Simulation summary

r2SCAN+rVV10 run on Rb₂Po₅ (C2/m) finished: nearest-neighbour Po–Po distance = 3.08 Å, minimum rubidium–polonium bond distance d_min = 3.79 Å
DFT-r2SCAN run on Cu₄Au₅In (P4/mmm) finished: minimum copper–gold bond distance d_min = 2.67 Å, minimum gold–indium bond distance d_min = 2.94 Å
DFT-r2SCAN run on Y₆RhP₂S₃ (C2/m) finished: minimum yttrium–rhodium bond distance d_min = 2.74 Å, minimum yttrium–phosphorus bond distance d_min = 2.77 Å, minimum yttrium–sulfur bond distance d_min = 2.82 Å
DFT-r2SCAN run on Y3Fe2Ga9 (Immm) finished: minimum iron–gallium bond distance d_min = 2.51 Å, nearest-neighbour Ga–Ga distance = 2.53 Å, minimum yttrium–iron bond distance d_min = 3.00 Å, minimum yttrium–gallium bond distance d_min = 3.03 Å
DFT-r2SCAN run on HfGe (Fm-3m) finished: minimum hafnium–germanium bond distance d_min = 2.71 Å
r2SCAN+rVV10 run on Mg₂BeCl₆ (C2/c) finished: minimum beryllium–chlorine bond distance d_min = 2.03 Å, minimum magnesium–chlorine bond distance d_min = 2.34 Å
DFT-r2SCAN run on GdMgPd (P-62m) finished: minimum magnesium–palladium bond distance d_min = 2.72 Å, minimum gadolinium–palladium bond distance d_min = 3.04 Å
r2SCAN+rVV10 run on PS (P2₁/c) finished: minimum phosphorus–sulfur bond distance d_min = 2.11 Å